compound	case	theory	remark	relative energy (polar Pca2_1 film = 0) [meV per formula unit]
antipolar Pbca phase of HfO2	coherent with the (001) plane of the polar phase at -1% biaxial strain, in its own most stable orientation	r²SCAN+rVV10	not checked against measurements	-25.7
Hf0.5Zr0.5O2 (polar orthorhombic Pca2₁) doped with La on 6.25% of the cation sublattice and charge-balanced by vacancies on 1.56% of O sites	in-plane cell vectors of the polar phase's (111) plane scaled by +3% biaxial strain, own orientation of lowest energy, one special quasi-random Hf15Zr15La2O63 cell	HSE06 on r²SCAN+rVV10 geometries	not checked against measurements	0.0
titanium-doped tetragonal-phase Hf0.5Zr0.5O2 (P42/nmc), doping level 6.25% of cation sites	in-plane cell vectors of the polar phase's (001) plane scaled by -3% biaxial strain, own orientation of lowest energy, one special quasi-random Hf15Zr15Ti2O64 cell	r²SCAN+rVV10	this method missed its lab check	8.8
titanium-doped tetragonal-phase ZrO2 (P42/nmc), doping level 6.25% of cation sites	in-plane cell vectors of the polar phase's (111) plane scaled by +2% biaxial strain, own orientation of lowest energy, one special quasi-random Zr30Ti2O64 cell	HSE06 on r²SCAN+rVV10 geometries	the same calculation in r2SCAN+rVV10 missed its lab check	5.9
Ce-doped monoclinic HfO2 (P21/c) with 6.25% of cation sites substituted	in-plane cell vectors of the polar phase's (001) plane scaled by -1% biaxial strain, own orientation of lowest energy, one special quasi-random Hf30Ce2O64 cell	HSE06 on r²SCAN+rVV10 geometries	not checked against measurements	-41.8
tetragonal (P42/nmc) HfO2 with Ba on 3.12% of the cation sites and compensating vacancies on 1.56% of the O sites	clamped to the polar phase's (001) plane at +2% biaxial strain, in its own lowest orientation, one quasi-random Hf31BaO63 cell	HSE06 on r²SCAN+rVV10 geometries	the same calculation in r2SCAN+rVV10 missed its lab check; the tetragonal cell is distorted, and is tetragonal only on average	69.7
monoclinic (P21/c) Hf0.5Zr0.5O2 with Si on 6.25% of the cation sites	clamped to the polar phase's (111) plane at -2% biaxial strain, in its own lowest orientation, one quasi-random Hf15Zr15Si2O64 cell	HSE06 on r²SCAN+rVV10 geometries	not checked against measurements; the monoclinic phase is strongly distorted	-52.1
silicon-doped HfO2, antipolar orthorhombic phase (Pbca), dopant concentration 6.25% of cation sites	in-plane cell vectors of the polar phase's (001) plane scaled by +1% biaxial strain, own orientation of lowest energy, one special quasi-random Hf30Si2O64 cell	HSE06 on r²SCAN+rVV10 geometries	not checked against measurements; the polar phase is strongly distorted	43.9